Computed values

Task: estimate the r²SCAN result for rock-salt YbAs.
Answer: Yb spin moment magnitude (with SOC) 0.29 μB

Task: estimate the r²SCAN+rVV10 result for Ce₂SnAt₂ (R-3m).
Answer: electron DOS effective mass 2.5 m0, effective density of states at the conduction band edge at 300 K 1e+20 per cm³, CB1–CB2 separation within the CBM spin channel 0.00 eV, valence band DOS mass 25 m0, effective density of states for holes at T = 300 K 3.2e+21 per cm³ and energy separation to the next valence band of the same spin 0.00 eV